Computed values

WC-type molybdenum mononitride (space group P-6m2, hexagonal); N12 (remark: without LO-TO splitting); highest zone-center phonon frequency 509 cm⁻¹
HfZr3Ge4 (space group Cm); LAK (remark: doubtful: it includes the strain energy of another functional's geometry); formation energy -0.71 eV per atom
MgPtCuGa (space group F-43m); HSE06 (remark: without LO-TO splitting); highest zone-center phonon frequency 290 cm⁻¹
MgHg3Te4 (space group P-43m, cubic); PBEsol; lowest optical phonon at the zone centre (negative if imaginary) 17.77 cm⁻¹; mean lattice thermal conductivity at 300 K 1.186 W/(m K); mean lattice thermal conductivity at 300 K with a single isotope of each element 1.189 W/(m K)
Nb2Ir3Pt3 (space group Fmmm); PBEsol; calculated band gap 0.00 eV
Mg4Ag3Ga (space group P4/mmm); rev-vdW-DF2; density of states within about 0.2 eV of the Fermi level 0.252 states/eV per atom
NiC2N2SeS (space group Cm, monoclinic), ε_[010] = +1.5%, uniaxial; r2SCAN+rVV10; longest distance from N to its first shell of neighbours 1.166 Å; mean transverse strain -0.358 %
MgHg2ZnTe4 (space group R3m, rhombohedral); r2SCAN+D3(BJ)-ATM; volume 32.8 Å³ per atom
Pb2SnCl6 (space group R-3m), on the lattice of Pb2SnBr6; r2SCAN+rVV10 (remark: doubtful: a control may not isolate what it is meant to, or may not be quite as described); lowest optical phonon at the zone centre (negative if imaginary) -36.23 cm⁻¹
La2SnSi3Sb2 (space group Fmmm, orthorhombic); HSE06 (remark: doubtful: the cell and its end members may not have kept one structure); energy of mixing from LaSn2Sb and LaSi2Sb in the P4/mmm structure 31.96 meV/atom
PtAg3 (space group Pm-3m, cubic); rSCAN; density of states within about 0.2 eV of the Fermi level 0.295 states/eV per atom; mean Fermi velocity 9.739 10⁵ m/s
WH (tungsten monohydride) (space group P63/mmc, hexagonal), (0001)-plane biaxial strain: -1.5%; r2SCAN; volume 8.6 Å³ per atom
As4S3O (space group P1, triclinic), (001)-plane biaxial strain: -1.5%; r2SCAN+D3(BJ) (remark: without LO-TO splitting); highest zone-center phonon frequency 547 cm⁻¹
Gd2MnFe2 (space group Immm), at 7.5 GPa; PBEsol; volume 16.0 Å³ per atom
RhIn2 (space group Cmc21), -3% uniaxial strain along [001]; PBEsol; density of states within about 0.2 eV of the Fermi level 0.453 states/eV per atom; energy relative to the unstrained cell 3.416 meV/atom; uniaxial stress, positive in tension -1.675 GPa
NaCaLaF6 (space group P3, trigonal), (0001)-plane biaxial strain: -1%; r2SCAN; static dielectric constant 8.9
Cd4HgSTe4 (space group R3m, rhombohedral); HSE06; calculated band gap 0.71 eV
LaNiP (space group I41md, tetragonal); RPA@r2SCAN; formation energy -1.19 eV per atom
ZnGa2SnN4 (space group I-4, tetragonal); HSE06; mean electron effective mass 0.15 electron masses
Ni2Si3 (space group P63/mmc, hexagonal); PET-OMat-S (machine-learned potential); bulk modulus 152 GPa
ZnIn2S2Se2 (space group P1, triclinic), at 2 GPa; r2SCAN+SOC; calculated band gap 1.69 eV
Ga3AlAs3Sb (space group R3m, rhombohedral); HSE06; calculated smallest direct gap 0.629 eV; hole mass (harmonic mean over directions) 0.154 m_e
rhombohedral trinickel carbide, ε_[11-20] = -1%, uniaxial; r2SCAN; calculated band gap 0.00 eV
CaC4Se4 (space group I41/amd); PBEsol (remark: doubtful); hole mass (harmonic mean over directions) 1.085 m_e
InGa3As2Bi2 (space group Amm2, orthorhombic); r2SCAN; formation energy -0.16 eV per atom
Al5P4Sb (space group R3m, rhombohedral); PBEsol; lowest optical phonon at the zone centre (negative if imaginary) 47.41 cm⁻¹
Na2YBiTe4 (space group P2/m, monoclinic), (100)-plane biaxial strain: -2%; mTASK; calculated smallest direct gap 2.709 eV
MgTi2Ir3 (space group P4/mmm, tetragonal); r2SCAN; lowest optical phonon at the zone centre (negative if imaginary) 72.81 cm⁻¹
D022 tantalum trialuminide; HISS; calculated band gap 0.00 eV [lab value: band gap = 0 eV (metallic, no gap)]
orthorhombic ZnSiN2 (space group Pna21); MS1; volume 10.4 Å³ per atom
SnZnS2 (space group R-3m, rhombohedral); MACE-MPA-0 (machine-learned potential) (remark: without LO-TO splitting); highest zone-center phonon frequency 242 cm⁻¹
Cd3Mn3S2Se4 (space group P-3m1, trigonal); PBEsol (remark: not the ground state); bulk modulus 61 GPa